Simulation summary

tetragonal barium titanate in P4mm, V_Ba⁰ center, μ_Ba at the Ba-rich limit
functional: r²SCAN
formation energy E_f: 9.22 eV

gallium nitride, (Sn_Ga + Zn_Ga) complex
functional: HSE06
remark: shallow levels aren't counted
only stable charge state: 0 e

tetragonal Ti₂Ir₉Zn in P4/mmm, V_Zn⁰ center, μ_Zn at the Zn-rich limit
functional: r²SCAN
unrelaxed defect formation energy: 2.44 eV
net magnetic moment change Δμ: 0.0 Bohr magnetons

tetragonal LaAuAl₃ (101) surface in I4mm, terminated by half a layer of La, with Al beneath
functional: r²SCAN
E_vac − EF: 3.04 eV

tetragonal Mg₂CdZnSe₄ (110) surface in I4̄2m, CdZnSe₂-terminated, with Se beneath, from the bulk band edges
functional: HSE06
ionization potential (IP): 6.80 eV

LaAl3O6 in C2/c, (10-1) surface, ending in Al over 2 O
functional: r²SCAN
outward relaxation of surface Al atoms relative to the slab center: -0.85 Å

Mg₀.₃₆₇Zn₀.₆₃₃SiAs₂ in I4̄2d, random alloy
functional: r²SCAN
ΔE_mix: 8.7 meV/atom
regular-solution coefficient of the mixing energy: 0.150 eV per shared site
density: 4.27 g/cc
relative volume of mixing ΔV_mix/V_Vegard: 0.0 %

hexagonal Co₃Ru in P6̄m2, dilute Nb solute
functional: r²SCAN
remark: it replaces Co
dissolution enthalpy under solute-saturated conditions: 0.50 eV
solute relaxation volume: 7.1 Å³ per solute atom
impurity magnetic moment: 0.3 Bohr magnetons